Task: estimate the PBEsol result for potassium lanthanum titanium oxide (KLaTi2O6) (I-42m, no. 121).
Answer: electron effective mass m* 1.03 m₀

Task: estimate the PBE result for YScIn2AlN5 (Imm2).
Answer: electron effective mass m* 0.21 m₀

Task: estimate the PBEsol result for Li4SrCaNb4O14 (Amm2, no. 38).
Answer: electron effective mass m* 0.55 m₀

Task: estimate the PBE result for Sn2TiSiO8 (Pm, no. 6).
Answer: electron effective mass m* 0.52 m₀